Computed values

| formula | case | theory | remark | result |
|---|---|---|---|---|
| (0001) surface of ruthenium with every fcc hollow occupied by one hydrogen atom | N atom (bonded to 3 Ru of the surface) of adsorbed atomic N, areal coverage of 0.99 per square nanometer | RPBE ΔSCF on r²SCAN+rVV10 geometries | at best metastable, as a reacted form is lower; a bond of the surface opens | core-level N 1s binding energy (from the Fermi level, calibrated to one measured line) 396.60 eV |
| bare β-Si3N4(0001) | surface N atom (bonded to 3 Si, and to B of the adsorbate; 0.1 Å below the adsorbate-free surface's top heavy atom) beside intact adsorbed BCl3, coverage 0.67 per nm² | PBEsol ΔSCF on r²SCAN+rVV10 geometries | its lab check passed, but had no case like this; the surface is metastable, as it has a lower form; at best metastable, as a reacted form is lower | core-level N 1s binding energy (from the vacuum level of the adsorbate-free surface, calibrated to one measured line) 404.84 eV; core-level N 1s binding-energy shift (relative to the substrate's own line) 2.02 eV |
| OH-terminated α-cristobalite SiO2(101) bearing 4.9 single Si–OH groups per square nanometer | N atom (in AlClH2N; bonded to 2 H and Al; accepting an H bond from O) of the adsorbed product of the step O-AlCl2* + NH3 → O-AlCl(NH2)* + HCl (earlier: AlCl3 monomer binds at O-H and loses Cl as HCl), areal coverage of 0.61 per square nanometer | PBEsol ΔSCF on r²SCAN+rVV10 geometries | its lab check passed, but had no case like this; the product may have lower forms | core-level N 1s binding energy (from the vacuum level of the adsorbate-free surface, calibrated to one measured line) 404.32 eV |
| hydroxylated m-HfO2(-111) slab with 2.3 singly coordinated and 2.3 bridge-bonded OH groups per nm² of surface | N atom (bonded to 2 C, and to Hf of the surface) of intact adsorbed pyridine, areal coverage of 0.76 per square nanometer | HSE06 ΔSCF on r²SCAN+rVV10 geometries | its lab check passed, but had no case like this | core-level N 1s binding energy (from the vacuum level of the adsorbate-free surface, calibrated to one measured line) 405.22 eV |
| clean AlN(10-10) | surface N atom (bonded to 3 Al, and to Si of the adsorbate; 0.1 Å above the adsorbate-free surface's top heavy atom) beside reacted SiH(NMe2)3 (split into C4H13N2Si (on Al and N) and C2H6N (on Al)), areal coverage of 1.08 per square nanometer | HSE06 ΔSCF on r²SCAN+rVV10 geometries | its lab check passed, but had no case like this; other products may be lower | core-level N 1s binding energy (from the vacuum level of the adsorbate-free surface, calibrated to one measured line) 402.01 eV; core-level N 1s binding-energy shift (relative to the substrate's own line) 0.89 eV |